Calculated properties

Q: What does DFT (PBE) give for Al$_{Si}^{×}$ in SiAl$_2$ in P-3m1 (supercell size: 27 atoms)?
A: The average outward displacement of the defect's nearest neighbors is -0.012 angstrom and the largest atomic shift in the host crystal is 0.057 angstrom.

Q: What does DFT (PBE) give for Sc2AlInO6 in R3?
A: The hole effective mass m$_h$* harmonically averaged over directions is 1.660 mₑ.

Task: estimate the PBE+D3 result for S$_{P}$ in CuAu-ordered InGaP$_2$ (1 of 16 replaced) (remark: doubtful: it includes the strain energy of another functional's geometry).
Answer: energy of substitution 0.23 eV

Task: estimate the DFT-LDA result for Sc2InGaO6 in R3.
Answer: theoretical VBM–CBM gap 3.24 eV

Q: What does optB88-vdW give for C$_{i}^{×}$ in Si$_3$CGe$_2$ in P3m1 (supercell size: 24 atoms)?
A: The near-Fermi-level density of states (DOS, window half-width ≈ 0.4 eV) is 0.241 states/eV per atom.

Q: What does BLYP give for low quartz (silicon(IV) oxide)?
A: The electron effective mass m* is 0.51 mₑ.
In experiments on SiO2 (amorphous), the electron mass is 0.5 m_e (film, tunnelling effective mass, thermally grown thin oxide, Fowler-Nordheim tunnelling).

Q: What does DFT (PBEsol) give for the (001) surface of Ge in Cmcm (13.2 Å film, hydrogen-capped)?
A: The valence band maximum below the vacuum level is 4.20 eV.

Q: What does DFT (PBEsol) give for the (100) surface of Ta2Se in P4/nmm (8.4 Å film)?
A: The work function is 4.11 eV.

Task: estimate the DFT-LDA result for Ga$_{Si}$ in Mg$_2$SnSiO$_6$ in R3 (1 of 4 replaced) (remark: doubtful: it includes the strain energy of another functional's geometry).
Answer: energy of substitution 4.98 eV

Task: estimate the PBE+D3(BJ) result for a nanosheet of Sb$_4$Se$_3$Te$_3$ in C2/m (1L nanosheet).
Answer: valence band maximum below the vacuum level 5.08 eV

Task: estimate the SCAN result for Ga$_2$NP in Pmn2$_1$ (remark: doubtful: it includes the strain energy of another functional's geometry).
Answer: ΔE$_f$ -0.30 eV/atom

Q: What does DFT (PBEsol) give for Sn$_{As}$ in Al$_2$AsSb in P-4m2 (1 of 8 replaced) (remark: doubtful)?
A: The energy of substitution is 1.63 eV.

Task: estimate the DFT (PBE) result for Sb substituting for Si (site 1 of 2) in Ge3Si2C in P3m1 (1 in 8).
Answer: cell parameter a 3.797 angstrom, unit cell dimension c 9.331 angstrom, average distance from the impurity site to the 4 nearest atoms 2.571 angstrom and atomic volume change ΔΩ/Ω$_0$ 3.392 %

Task: estimate the PET-OMat-S (machine-learned potential) result for FeCoSi$_4$ in R-3m.
Answer: mean atomic volume 13.0 Å³ per atom

Q: What does DFT (PBE) give for the (100) surface of TiSi in Cmmm (14.5 Å film)?
A: The surface energy γ is 1.59 J/m2.

Task: estimate the DFT-LDA result for the (111) surface of bcc indium metal (film thickness 8.8 Å) (remark: doubtful: it includes the strain energy of another functional's geometry).
Answer: surface energy γ 0.53 J/m2
Experiment gives In (I4/mmm) a mean surface energy of 0.63 J/m² (generally measured just below melting point).

Q: What does optB88-vdW give for Ag$_{Ni}$ (site 2 of 3) in Ni$_3$PtSi$_4$ in Pm (1 of 12 replaced) (remark: doubtful: it includes the strain energy of another functional's geometry)?
A: The energy of substitution is 2.41 eV.

Task: estimate the DFT (PBE) result for the (100) surface of TiVO$_4$ in I-4m2 (film thickness 5.7 Å).
Answer: work function 4.74 eV

Q: What does PET-OMAD-S (machine-learned potential) give for the (11-20) surface of wurtzite AlN in P63mc (9.4 Å film)?
A: The surface energy γ is 2.37 J/m2.

Task: estimate the DFT-LDA result for the (001) surface of hafnium monophosphide in Fm-3m (film thickness 10.5 Å).
Answer: work function 3.91 eV

Task: estimate the r2SCAN+rVV10 result for AlB$_2$N$_3$ in I-4m2.
Answer: hole effective mass m$_h$* harmonically averaged over directions 0.754 mₑ

Task: estimate the PET-MAD-S 1.6 (machine-learned potential) result for ZrPtGe$_2$ in Pmn2$_1$.
Answer: mean atomic volume 18.0 Å³ per atom

Task: estimate the DFT (PBE) result for the (001) surface of Cu$_2$Ni$_3$Sn$_2$ in C2/m (film thickness 14.5 Å).
Answer: near-Fermi-level density of states (DOS, window half-width ≈ 0.2 eV) 0.652 states/eV per atom

Task: estimate the DFT (PBE) result for Bi$_{Ge}$ (site 2 of 2) in GeSi$_4$ in Cm (1 of 6 replaced).
Answer: theoretical largest energy gap near the Fermi level 0.513 eV and theoretical energy separation between the highest filled and lowest empty states 0.000 eV
Measurements on Si0.8Ge0.2 (alloy, amorphous) find an optical gap of 1.62 eV (film, hydrogenated (a-Si1-xGex:H), glow discharge).